Calculated properties

Rb2MoO3(SeO3) (space group R3m) by G₀W₀@r²SCAN -> minimum direct G0W0 band gap (r2SCAN starting point) 5.27 eV, energy difference between the lowest direct and fundamental quasiparticle gaps (G₀W₀, r²SCAN starting point) 0.37 eV
Br6 Cu1 Na2 Sb1 (space group R3) by r²SCAN, of the electrons alone, at long wavelengths -> Δn 0.123, index of refraction (n) 2.017